First-principles data

Compound & Space group & Functional & Density of states within about 0.4 eV of the Fermi level [states/eV per atom] & Elastic constant C12 [GPa] & Highest zone-centre vibration of the computed cell [cm⁻¹] \\
\hline
Zn-Al-Ga compound Zn$_{3}$Al$_{3}$Ga$_{2}$ & R-3m & PBEsol & 0.324 & 52.80 & 303.6 \\